Simulation summary

When Cu3GaSc2O6 [C2/m] is calculated with DFT (r2SCAN), the mean nearest-neighbour (NN) distance of scandium for a coordination number of 6 is 2.121 Å and the mean nearest-neighbour (NN) distance of gallium for a coordination number of 6 is 2.006 Å. When ScLa5O9 [Cm] is calculated with hybrid DFT (HSE06), the mean nearest-neighbour (NN) distance of scandium for a coordination number of 6 is 2.346 Å and the mean nearest-neighbour (NN) distance of lanthanum for a coordination number of 6 is 2.485 Å. We ran hybrid DFT (HSE06) on InSc2Y3N6 [P2/m] and found that its mean nearest-neighbour (NN) distance of scandium for a coordination number of 6 is 2.333 Å and its mean nearest-neighbour (NN) distance of yttrium for a coordination number of 6 is 2.365 Å. We ran DFT (r2SCAN) on CdScInO4 [Imma] and found that its mean nearest-neighbour (NN) distance of scandium for a coordination number of 6 is 2.129 Å.